Calculated properties

Calculations on AlMo₂WN₄ (#8) (+2.25% (001) biaxial strain, out-of-plane dimension fixed) with DFT-LDA yield a D(E) averaged from about 0.2 eV below to about 0.2 eV above EF of 0.391 states/eV per atom.